Computed values

[r2SCAN meta-GGA] LiB2C5N (space group Amm2): ΔHf = -0.39 eV atom⁻¹
[r²SCAN+rVV10] Ra2Ba4Au3Sb3 (space group Amm2): shear elastic modulus = 15 GPa, E = 38 GPa